formula & case & theory & remark & adsorbate-induced VL shift vs. the surface before adsorption [eV] \\
\hline
a-Al$_{2}$O$_{3}$ with OH coverage of 7.2 nm⁻² & intact adsorbed EtCOOH, adsorbate coverage of 0.90 per nm² & r²SCAN on r²SCAN+rVV10 geometries & one small patch, and a learned potential made the glass; the surface is metastable, as it has a lower form & -0.57 \\